DFT results

When neutral Nb_Zn in ZnPd6Nb (P4/mmm, no. 123) (pure-element reservoirs, 32-atom supercell) is calculated with AM05 (remark: doubtful: it includes the strain energy of another functional's geometry), the E_form is -0.3 eV.

When neutral V_P (next to 2 Al and 2 Ga) in Al2Ga4N3P3 (P2, no. 3) (pure-element reservoirs, 24-atom supercell) is calculated with DFT (PBEsol), the E_form is 1.3 eV.

When neutral V_Se in SnCu2AgSe4 (I-42m, no. 121) (pure-element reservoirs, 32-atom supercell) is calculated with HSE06 hybrid DFT (remark: doubtful: it includes the strain energy of another functional's geometry), the E_form is 1.3 eV.

We ran r²SCAN+SOC on a neutral In vacancy (14-fold site) in SrAg4In8 (C2/m) (26-atom cell, from the pure elements) (remark: doubtful: it includes the strain energy of another functional's geometry) and found that its E_form is 0.5 eV.

When a neutral Cu interstitial in Ga3Al4P6As (R3m) (56-atom cell, from the pure elements) is calculated with vdW-DF-C09 (remark: doubtful: it includes the strain energy of another functional's geometry), the E_form is 2.0 eV.

When neutral Ir_Al in Al4IrCaSi2 (P4/mmm, no. 123) (pure-element reservoirs, 32-atom supercell) is calculated with r2SCAN meta-GGA, the E_form is 0.1 eV.

We ran HSE06 hybrid DFT on neutral V_Sc in In3Sc2Sr (P4/mmm, no. 123) (pure-element reservoirs, 24-atom supercell) (remark: doubtful: it includes the strain energy of another functional's geometry) and found that its E_form is 0.9 eV.

We ran vdW-DF3-opt2 on neutral V_Ca (3-fold site) in Ca5SbP2 (I4/mcm, no. 140) (pure-element reservoirs, 32-atom supercell) (remark: doubtful: it includes the strain energy of another functional's geometry) and found that its E_form is 2.1 eV.

When neutral V_Ni (4-fold site) in Ni5AuSe8 (F-43m, no. 216) (pure-element reservoirs, 28-atom supercell) is calculated with r2SCAN meta-GGA, the E_form is 0.6 eV.

We ran r²SCAN+D3(BJ) on neutral Sb_In (site 1 of 2) in In2BiSb3Te9 (P1, no. 1) (pure-element reservoirs, 30-atom supercell) and found that its E_form is 0.6 eV.

When a neutral H interstitial in LiTcF6 (Fm-3m) (32-atom cell, from the pure elements) is calculated with BLYP (remark: doubtful: it includes the strain energy of another functional's geometry), the E_form is 3.1 eV.

We ran DFT-LDA on neutral V_Sn in SnPdSe3 (C2/m, no. 12) (pure-element reservoirs, 30-atom supercell) (remark: doubtful: it includes the strain energy of another functional's geometry) and found that its E_form is 3.1 eV.

We ran DFT-LDA on neutral Tl_i in Au3TlO6 (C2/m, no. 12) (pure-element reservoirs, 30-atom supercell) (remark: doubtful: it includes the strain energy of another functional's geometry) and found that its E_form is 1.4 eV.

We ran optB88-vdW on neutral Vac_Ni in NiVP (P-62m, no. 189) (pure-element reservoirs, 27-atom supercell) (remark: doubtful: it includes the strain energy of another functional's geometry) and found that its E_form is 0.9 eV.

When a neutral Sc vacancy (site 2 of 2) in LiSc2TaO6 (R3) (70-atom cell, from the pure elements) is calculated with HSE06 hybrid DFT, the E_form is 14.5 eV.

When a neutral Pd-on-Au antisite (site 1 of 2) in MnPd12Au3 (P4/mmm) (32-atom cell, from the pure elements) is calculated with r2SCAN meta-GGA, the E_form is 0.3 eV.